DFT results

rhombohedral lead magnesium sulfide (Pb3MgS4) [R-3m] was studied in r²SCAN (remark: without LO-TO splitting), where its highest Γ-point phonon frequency equals 285 cm⁻¹.

Within r²SCAN, RuPd5 [P-62m] (-1.5% uniaxial strain along [11-20]) (remark: without LO-TO splitting) is found to have a highest Γ-point phonon frequency of 219 cm⁻¹.

Within HSE, cubic intermetallic TiTaMnNi [F-43m] (under biaxial strain of +1% in the (001) plane, other dimensions fixed) (remark: without LO-TO splitting) is found to have a highest Γ-point phonon frequency of 260 cm⁻¹.

Within SevenNet-0 (machine-learned potential), trigonal platinum lead bismuth oxide (PtPbBiO6) [P312] (-1.2% (0001) biaxial strain) (remark: without LO-TO splitting) is found to have a highest Γ-point phonon frequency of 525 cm⁻¹.

Within optB88-vdW, cubic lead zinc telluride (PbZn3Te4) [P-43m] (remark: doubtful: the pseudopotential, basis or grid may have caused an error; without LO-TO splitting) is found to have a highest Γ-point phonon frequency of 159 cm⁻¹.

Within r²SCAN, CsHO [Cmc21] (-3% biaxial strain in the (001) plane) (remark: without LO-TO splitting) is found to have a highest Γ-point phonon frequency of 3615 cm⁻¹.

Within GGA-PBEsol, monoclinic Ge5SSeTe3 [Cm] (-2% (001) biaxial strain) (remark: without LO-TO splitting) is found to have a highest Γ-point phonon frequency of 230 cm⁻¹.

hexagonal Sc2AsTe [P63/mmc] was studied in optB88-vdW (remark: without LO-TO splitting), where its highest Γ-point phonon frequency equals 262 cm⁻¹.

rhombohedral sodium scandium bismuth oxide (NaSc2BiO6) [R3] (at 8 GPa) was studied in SevenNet-0 (machine-learned potential) (remark: without LO-TO splitting), where its highest Γ-point phonon frequency equals 647 cm⁻¹.

Mg2CdZnO4 [P-4m2] (at 2 GPa) was studied in GGA-PBEsol (remark: without LO-TO splitting), where its highest Γ-point phonon frequency equals 617 cm⁻¹.

B5N3P2 [Imm2] was studied in PET-MAD-S 1.6 (machine-learned potential) (remark: without LO-TO splitting), where its highest Γ-point phonon frequency equals 1056 cm⁻¹.

Within PET-OMat-S (machine-learned potential), orthorhombic niobium germanide (NbGe2) [Fddd] (remark: without LO-TO splitting) is found to have a highest Γ-point phonon frequency of 269 cm⁻¹.

Within GGA-PBEsol, monoclinic magnesium hafnium zirconium nitride (Mg2HfZrN4) [P2/m] (remark: without LO-TO splitting) is found to have a highest Γ-point phonon frequency of 649 cm⁻¹.

Within HSE, tetragonal titanium zirconium vanadium germanide (Ti2ZrVGe2) [P-4m2] (under biaxial strain of -1.5% in the (001) plane, other dimensions fixed) (remark: without LO-TO splitting) is found to have a highest Γ-point phonon frequency of 360 cm⁻¹.

Within r²SCAN+rVV10, monoclinic magnesium gold fluoride (MgAu2F8) [C2/m] (remark: without LO-TO splitting) is found to have a highest Γ-point phonon frequency of 616 cm⁻¹.

Within GGA-PBEsol, trigonal SnPb5S4Se2 [P-3m1] (+2.4% (11-20) biaxial strain) (remark: without LO-TO splitting) is found to have a highest Γ-point phonon frequency of 221 cm⁻¹.